DFT results

| Formula | Symmetry | Method | Atomic volume [Å^3/atom] |
|---|---|---|---|
| TiMoTaC3 | C2/c | DFT-r2SCAN | 10.6 |